HSE06 gives an added Cl atom (bonded to 1 Ge at 2.11 Å; 0.9 Å into the amorphous HfO2 from the interface) at a Ge dangling bond (backed by two Ge and one O) with added Cl (charge 0; 0.1 Å into the amorphous HfO2 from the interface) in a stack of Ge(001) with an overlayer of HfO2 (remark: one small model of the interface) a ground-state intrinsic atomic orbital charge q_IAO of Cl of -0.16 e.
transition-state theory on r2SCAN+rVV10 gives the etch step *InCl2 + Cl2(g) → *InCl2-Cl + Cl (on 1 P), where Cl is shared with In (Cl2 splitting its Cl-Cl bond; once the site has reacted with 2 Cl2) on InP(110) at zero adsorbate coverage (1.47 nm² surface cell) (remark: not checked against measurements; a barrierless path may exist; a higher saddle may lie on the way; a lower path may exist; the reference surface relaxed to a lower form; the saddle covers only a later part of the step) a log10 of the rate constant for crossing the barrier from the initial state, in s⁻¹, at 25 °C of -3.8, a log10 of the rate constant for crossing the barrier from the initial state, in s⁻¹, at 250 °C of 3.1 and a log10 of the rate constant for crossing the barrier from the initial state, in s⁻¹, at 600 °C of 6.8.
ωB97M-V/SMD//B3LYP-D4 with no outer waters predicts that the reaction [RuO(OH)4] + C2H2O4 ⇌ [RuO2(C2O4)(H2O)] + 2 H2O in aqueous solution (ligand, in any protonation state: oxalate) (remark: not checked against measurements, and ωB97M-V/SMD's mean absolute error on binding constants is 9.3 log units) has a logarithmic equilibrium constant log K at 25 °C of -1.2 and a standard-state reaction Gibbs free energy (25 °C) of 6.8 kJ mol⁻¹.
rev-vdW-DF2 gives the reaction AlCl2F* → AlClF* + Cl* on Al-terminated NiAl(100) a transition-state Al–Cl bond length for the bond being broken of 3.33 Å, a modulus of the imaginary harmonic frequency of the transition structure on a rigid slab of 74 cm-1, a net QTAIM charge on the adsorbate in the transition state of -1.60 e and a ZPE(TS) − ZPE(reactant state) of -0.02 eV.
PBEsol gives P21/c-phase ZrO2 with 6.25% of the cation sites taken by Sc and 3.12% of the anion sites taken by H (cell and ions relaxed to zero stress, single Zr30Sc2O62H2 SQS cell) (remark: not checked against measurements) an energy relative to the polar orthorhombic Pca2_1 phase of -56.8 meV per formula unit.
r2SCAN+rVV10 predicts that the reaction Si-O + HBr → Si-Br + H-O of one molecule with one Si-O bond in non-crystalline SiO2 with 1 mol of OH per 6 mol of Si (simulation cell Si36O75H6) (single typical site: bond length 1.61 Å, Si under attack with 4 O neighbors, departing O with 2 Si neighbors and a bond angle of 170°) (remark: the glass is a bond-switching model) has a ZPE correction to the energy of the reactant complex (relative to the isolated molecule and pristine glass) of 0.05 eV.
r2SCAN gives an O atom (bonded to 1 In and 2 Ga; 3.16 Å from the defect) at an O vacancy holding one H (charge -1; as H on metal; the missing O was bonded to 3 Ga; nearest metals Ga at 1.9 Å, Ga at 2.1 Å, Ga at 2.2 Å, Ga at 3.2 Å and Ga at 3.3 Å) in indium gallium oxide (amorphous, 1 In per 5 Ga) (remark: not checked against measurements; a learned potential made the glass; metals trap two of the electrons, and in HSE06 such forms are almost never as stable as charge +1; without the cell's charged background, about 0.2 eV higher per unit of positive charge; with the core hole its sign may differ) an initial-state ΔBE(O 1s) vs. the O mean in the defect-free film of -0.76 eV and an initial-state contribution to the O 1s binding energy shift, referenced to the same atom with no defect present of 0.09 eV.
HSE06 gives Ga on Zn's site next to N on O's site in wurtzite ZnO (P63mc) (charge +1, spin 1/2, about Cs symmetry, nucleus: O with 4 Zn at 1.93 to 2.00 Å, 3.31 Å from the atom with the most spin, mean of 2 alike) a ¹⁷O Fermi contact term of -1.38 MHz, an electron–nuclear dipolar coupling constant T for ¹⁷O (A∥ = A_iso + 2T) of -3.75 MHz, a ¹⁷O nuclear quadrupole coupling e²Qq/h of -0.59 MHz, a η_EFG of 0.22, a Voronoi spin population of the atom of 0.019 electrons and a p contribution to the site's PAW-sphere spin magnetisation of 0.018 electrons.
optB86b-vdW on r2SCAN geometries gives vacancy-assisted Rh migration in titanium diboride (P6/mmm, no. 191) (occupying the Ti lattice site, associated with a missing Ti atom) (remark: not checked against measurements; activation energies built on it missed their lab check) an activation energy for migration within the (001) plane of 5.40 eV, an upper bound on the 3D migration barrier of 8.77 eV and an energy of the highest solute–vacancy exchange transition state above the lowest-energy solute–vacancy pair of 3.75 eV.
binary-encounter-Bethe (BEB) theory on G0W0 levels//ωB97X-D3(BJ) predicts that gaseous P(NH2)2 (name: diamidophosphorus) (remark: not checked against measurements) has an electron collisional ionisation rate coefficient in a Maxwellian plasma with kT_e = 2 eV of 7.5e-16 m³/s, an electron collisional ionisation rate coefficient in a Maxwellian plasma with kT_e = 3 eV of 3.9e-15 m³/s, an electron collisional ionisation rate coefficient in a Maxwellian plasma with kT_e = 5 eV of 1.9e-14 m³/s and an electron collisional ionisation rate coefficient in a Maxwellian plasma with kT_e = 10 eV of 7.8e-14 m³/s.
rev-vdW-DF2//r2SCAN+rVV10 gives the etch step *RhF3 + *F → RhF4(g) (the Rh is an adatom, and takes F from the terrace) on Rh(111) with a terrace F coverage of 1.0 nm⁻² (0.99 nm² surface cell) (remark: not checked against measurements; its electronic state is in doubt; r2SCAN+rVV10's magnetism here may be an artefact; the open-shell product is less sure) a desorption energy of the volatile product of 3.75 eV and a desorption energy of the gaseous product from its lowest adsorbed form found of 3.93 eV.
r2SCAN on r2SCAN+rVV10 geometries gives the reaction Al-N + H2S → Al-SH + H-N of one molecule with one Al-N bond in AlN glass (one scissile bond of 1.84 Å picked for a low-energy TS, attacked Al centre bearing 4 N, departing N bearing 4 Al at 87°, 119° and 125° to the scissile bond) (remark: barely checked against measurements; a learned potential made the glass; other bonds change too; probably about 0.2 eV too low, to judge by coupled cluster on molecules; the search is unsure in glasses with a metal; the attacked bond doesn't fully break) a barrier height ΔE‡ relative to the infinitely separated molecule and glass of 2.37 eV and an activation energy relative to the molecule's lowest-energy state next to the bond of 0.67 eV.
ωB97M-V//ωB97X-D3(BJ) predicts that the gas-phase protolysis Sc(N(CH3)2)3 + N2H4 → Sc(N(CH3)2)2(NH2NH) + HN(CH3)2 (remark: this method missed its lab check on transition metals' reaction enthalpies) has a 298 K reaction enthalpy of -52.2 kJ mol⁻¹, a Gibbs free energy of reaction at 100 °C and 1 bar of -59.2 kJ mol⁻¹, a Gibbs free energy of reaction at 200 °C and 1 bar of -61.3 kJ mol⁻¹, a Gibbs free energy of reaction at 300 °C and 1 bar of -63.6 kJ mol⁻¹ and a Gibbs free energy of reaction at 400 °C and 1 bar of -65.9 kJ mol⁻¹.
PBEsol ΔSCF on r2SCAN+rVV10 geometries gives a surface C atom (bonded to 3 C, and to Si of the adsorbate; 0.1 Å above the adsorbate-free surface's top heavy atom) beside the adsorbed product of the step C-H* + SiMe3(NMe2) → C-SiMe3* + HNMe2 on diamond(111)-H, every outermost C atom singly capped by H (surface coverage 1.14 nm⁻²) (remark: its lab check passed, but had no case like this; the product may have lower forms) an EB(C 1s) (adsorbate-free surface E_vac = 0, calibrated to one experimental line) of 288.31 eV and a C 1s BE shift from the substrate signal of -0.07 eV.
r2SCAN on r2SCAN+rVV10 geometries gives a C atom (bonded to 3 H and C; one of 6 alike) of intact adsorbed Mo(NtBu)2(NMe2)2 on hydroxylated monoclinic HfO2(-111), with 2.3 terminal OH and 2.3 bridging OH per nm² (coverage 0.57 per nm²) a ground-state QTAIM charge of C of 0.06 e, a final-state partial charge on C from Bader analysis, including the charge of the core hole of -1.09 e, a gain in QTAIM electron population of the adsorbate due to the core hole (exaggerates the charge transfer) of 0.13 and an initial-state ΔBE(C 1s) range across like atoms (max − min) of 0.43 eV.
HSE06 on r2SCAN+rVV10 geometries gives wurtzite ZnO with Li on 8.33% of the cation sites and Al on 8.33% of the cation sites (stress-free, one quasi-random Zn40Li4Al4O48 cell) (remark: this method missed its lab check) a computed VBM–CBM gap (counting any defect levels) of 2.6 eV.
TASK predicts that a vacant As site near the interface of Al2O3 with As-terminated GaAs(001) (3.6 Å into the GaAs from interface 1, the upper As-terminated (001) face of GaAs against Al2O3, at a site bonded to 4 Ga) (remark: one site in one model; includes a wider rearrangement of the stack; the defect moves or rebonds away from this site; not converged with the cell's size; the same calculation in HSE06 missed its lab check) has an E(+1/-1) − EV, with EV of GaAs of 0.45 eV.
ωB97M-V/SMD//B3LYP-D4 gives the oxidation of the Si–Si bond in the silicon cluster model Si(SiH3)2F-SiH3 by ClO⁻ in aqueous solution (extra explicit H2O: 3, etchant: 1 mol/L, reaction type: multistep oxidation) (remark: this method missed its lab check; the change with temperature is unreliable; rough, as its top isn't a saddle; only the oxidant's O transfer was searched, and its Cl transfer may be much faster) a Gibbs energy of activation at 80 °C taken as the largest increase from the reactants or any preceding minimum of 44.5 kJ mol⁻¹ and a log10 of the per-bond transition state theory rate in s⁻¹ at 80 °C in 1 M etchant of 6.3.
rev-vdW-DF2 predicts that the band of the O-H stretch of weakly hydrogen-bonded OH bonded to two Zn (one mode per cell) at the reacting site after the step O-H* + SiH3(NiPr2) → O-SiH3* + HNiPr2 on amorphous InGaZnO4 surface carrying 6.9 × 10¹⁴ OH/cm² (cell area 1.2 nm²) (remark: such values missed their lab check in r2SCAN+rVV10; one small patch, and a learned potential made the glass; the product may have lower forms) has a harmonic frequency ω of 3494 cm-1.
r2SCAN gives indium zinc oxide (amorphous, 1 In per 1 Zn) (pristine) (remark: such values missed their lab check; a learned potential made the glass) a mean size of the quadrupole coupling C_Q of ⁶⁷Zn, highest of 7 quenched samples of 22.6 MHz and a 1σ inter-sample scatter of the mean ⁶⁷Zn NQCC magnitude, C_Q, over 7 quenched models of 1.4 MHz.
optB88-vdW//rev-vdW-DF2 gives the reaction CH3CH(CH2)CH3* → CH3C(CH2)CH3* + H* on Al-terminated Ni2Al3(10-11) (remark: the same calculation in rev-vdW-DF2 missed its lab check; the barrier may be too low, as DFT didn't follow the whole path) a forward barrier Ea,fwd, referenced to the adsorbed reactant of 0.88 eV.
r2SCAN ΔSCF on r2SCAN+rVV10 geometries predicts that a Cl atom (bonded to Mo; one of 2 alike) of intact adsorbed MoO2Cl2 on bare zinc-blende ZnS(110) (surface coverage 0.82 nm⁻²) (remark: not checked against measurements; less sure, as electrons probably drifted into a level that the hole pulls down) has a Cl 2p3/2 core-electron binding energy shift (ΔCEBE) relative to Cl bound to Mo in an isolated MoO2Cl2 molecule of -2.23 eV and an electronic relaxation part of the chlorine 2p3/2 XPS shift, referenced to Cl attached to Mo in MoO2Cl2 vapour of -1.73 eV.
binary-encounter-Bethe (BEB) theory on G0W0 levels//ωB97X-D3(BJ) gives gaseous Ge(OH)(OtBu) (name: (tert-butoxo)(hydroxo)germanium) (remark: this method missed its lab check) a maximum total electron ionization cross section σ_max of 18.5 Å².
PBEsol predicts that the band of the antisymmetric N-H stretch of weakly hydrogen-bonded NH2 bonded to Hf and Si (the lower in wavenumber of 2 such; one mode per cell) at the reacting site after the step N-H* + N-Hf(NH2)3* → (N)2Hf(NH2)2* + NH3 (earlier: HfCl4 binds at N-H and loses Cl as HCl, then NH3 replaces the grafted group's Cl with NH2, releasing HCl (three times)) on (0001) face of beta-Si3N4 carrying 6.0 NH2 sites and 6.0 NH sites per nm² (cell area 1.5 nm²) (remark: such values missed their lab check in r2SCAN+rVV10; the product may have lower forms) has a harmonic frequency ω of 3407 cm-1.
LAK on r2SCAN geometries gives an In atom (bonded to 5 O at 2.09 to 2.23 Å) in indium gallium oxide (amorphous, 3 In per 1 Ga) (pristine structure from quench run 6) (remark: such values missed their lab check, which had only other elements; a learned potential made the glass) a QCC C_Q for In-115 of 169 MHz.
HSE06 ΔSCF predicts that an O atom (bonded to 2 Si at 1.60 Å with an angle of 152°; 2.6 Å from the defect's centre; 2.9 Å into the amorphous SiO2 from the SiO2/HfO2 interface nearest the channel's upper face) at interstitial O (charge 0; 1.1 Å into the amorphous SiO2 from the Si/SiO2 interface at the channel's upper face) in a stack of HfO2/SiO2 bilayer on (001) silicon (remark: atoms' shifts narrowly missed their lab check; one small model of the interface; atoms move off their sites) has a change in the same atom's O 1s binding energy on introducing the defect of -0.01 eV.
HSE06 predicts that a Re dopant on a Si site (ReSi) in 4H-silicon carbide (most favourable atomic arrangement for each defect charge) (remark: not checked against measurements) has a formation enthalpy change ΔHf of the defect (q = -1, EF = E_VBM) at -1.5% hydrostatic volumetric strain of 162 meV, a formation enthalpy change ΔHf of the defect (q = -1, EF = E_VBM) at +1.5% hydrostatic volumetric strain of -157 meV, a ΔE_form (-2% biaxial strain, (001) plane, q = -1, EF at VBM) of 315 meV, a ΔE_form (+2% biaxial strain, (001) plane, q = -1, EF at VBM) of -490 meV, a strain-induced shift in formation energy for the lowest-energy defect orientation, uniaxial stress along [100], -1% strain, q = -1, EF = E_VBM of 8 meV and a strain-induced shift in formation energy for the lowest-energy defect orientation, uniaxial stress along [100], +1% strain, q = -1, EF = E_VBM of -118 meV.
LC-ωPBE-D3(BJ)/SMD//B3LYP-D4 gives HF attack on a GeH2(SiH3)-SiH3 cluster representing SiGe with Ge–Si bond rupture in aqueous medium (4 more waters included explicitly, 1 mol dm⁻³ etchant, proceeds directly with no adduct) (remark: this method missed its lab check) a Gibbs free energy of the reactant complex relative to the separated reactants at 25 °C of 28.6 kJ mol⁻¹, a free energy of activation for Ge–F bond formation with Ge–Si bond cleavage and 4 hydrogen transfers at 25 °C, measured from the isolated reactants of 180.2 kJ mol⁻¹ and a G(product complex) − G(separated reactants) at 25 °C of 31.1 kJ mol⁻¹.
HSE06 on r2SCAN+rVV10 geometries predicts that monolayer SnS2 on a polar monolayer of CuGaP2Se6 (√3×√3 on 1×1 cells, rotated by 30°, the polar layer strained to fit, the polar layer's dipole towards SnS2, which lies on its side with the Cu) (remark: not checked against measurements) has a VBM vs. top-side vacuum level at Γ (supercell, folded BZ) of -6.147 eV, a layer-projected weight of the valence band maximum (VBM) on layer 1 from the bottom of 99 %, a layer-projected weight of the valence band maximum (VBM) on layer 2 from the bottom of 1 %, an E_CBM relative to the upper vacuum level, at M in the supercell's folded zone of -4.921 eV, a projected weight of the lowest-energy conduction band state on layer 1 from the bottom of 4 % and a projected weight of the lowest-energy conduction band state on layer 2 from the bottom of 96 %.
LAK on r2SCAN geometries gives Zn-doped InSb (F-43m, 9.0×10²⁰ cm⁻³, 6.25% of In sites substituted) (periodically repeated neutral impurity, at the pure host's r2SCAN+rVV10 lattice constants, SOC not included) (remark: the same calculation in HSE06 missed its lab check) a computed energy gap change due to doping, between the band edges of host character of -0.012 eV.
r2SCAN+rVV10 predicts that a gain peak (mostly the antisymmetric C-H stretch of CH3 bonded to Si) in the infrared difference spectrum (after less before, reacting groups only, field normal to the surface, 20 cm-1 line width) of the step SiH3CH3(g) → SiH2CH3* + H* (at two bonded surface atoms (bare Ge and bare Ge)) on otherwise H-terminated Si(110) (cell area 1.3 nm²) (remark: the product may have lower forms) has a harmonic frequency ω of 3101 cm-1.
HSE06 ΔSCF on r2SCAN+rVV10 geometries gives a C atom (in C4H13N2OTi; bonded to 3 H and N; C-N 1.44 Å; one of 2 alike) of the adsorbed product of the step O-Ti(NMe2)3* + H2O → O-Ti(NMe2)2(OH)* + HNMe2 (earlier: Ti(NMe2)4 binds at O-H and loses NMe2 as HNMe2) on non-crystalline Ta2O5 carrying 4.7 OH per nm² of surface (surface coverage 0.79 nm⁻²) (remark: its lab check passed, but had no case like this; one small patch, and a learned potential made the glass; the surface is metastable, as it has a lower form; the product may have lower forms) an EB(C 1s) (adsorbate-free surface E_vac = 0, calibrated to one experimental line) of 290.61 eV.